Computed values

Ca4SiGe (P4/mmm, #123), Bi incorporated on the Ge sublattice (BiGe), site fraction 1/4
functional: PBE
remark: doubtful
net spin moment of the cell: 0.001 μB
largest spin moment on one atom: 0.000 μB

WCrO6 (P4/n, #85), 2D slab, layer count 1
functional: rev-vdW-DF2
mean distance to the nearest neighbour: 1.721 Å
height between the outermost atoms: 8.457 Å
lattice constant a: 4.933 Å